Computed values

yttria (R$\bar{3}$c) was studied in DFT-HSE06, where its net spin moment equals 0.00 Bohr magnetons per atom.

BaHgS$_{2}$ (I4/mcm) was studied in DFT-PBEsol, where its net spin moment equals 0.00 Bohr magnetons per atom.

potassium triselenide (Aea2) was studied in r²SCAN+rVV10, where its net spin moment equals 0.00 Bohr magnetons per atom.

Sr$_{2}$Ga$_{2}$O$_{5}$ (Ima2) was studied in DFT-HSE06, where its net spin moment equals 0.00 Bohr magnetons per atom.

Within r²SCAN+D4, ordered Ge$_{2.5}$Si$_{3.5}$As (P3m1) is found to have a net spin moment of 0.00 Bohr magnetons per atom.

Ta3Nb3Sn2 (Amm2) was studied in DFT-r2SCAN, where its net spin moment equals 0.00 Bohr magnetons per atom.

Within DFT-r2SCAN, Li$_{8}$Mg$_{3}$CdSi$_{4}$Te$_{16}$ (P$\bar{4}$) is found to have a net spin moment of 0.00 Bohr magnetons per atom.

Within r²SCAN+U, Ca$_{2}$FeOsO$_{6}$ (P2$_{1}$/m) is found to have a net spin moment of 0.00 Bohr magnetons per atom.

Within DFT-r2SCAN, YCF (C2/m) is found to have a net spin moment of 0.00 Bohr magnetons per atom.

Within DFT-r2SCAN, Sc2CF (P4/mmm) is found to have a net spin moment of 0.00 Bohr magnetons per atom.

Within DFT-r2SCAN, HfIr$_{3}$H (Pm$\bar{3}$m) is found to have a net spin moment of 0.00 Bohr magnetons per atom.

Ca2MnO4 (I41/acd) was studied in r²SCAN+U, where its net spin moment equals 0.00 Bohr magnetons per atom.

Within r²SCAN+rVV10, BaScSi (P4/nmm) is found to have a net spin moment of 0.26 Bohr magnetons per atom.

Ag$_{3}$SiTe$_{3}$ (R$\bar{3}$) was studied in r²SCAN+rVV10, where its net spin moment equals 0.00 Bohr magnetons per atom.

Within DFT-r2SCAN, BaMn$_{2}$Ge$_{2}$ (I4/mmm) is found to have a net spin moment of 0.00 Bohr magnetons per atom.

Within DFT-r2SCAN, MgNi$_{4}$As$_{2}$ (P4$_{2}$/mnm) is found to have a net spin moment of 0.00 Bohr magnetons per atom.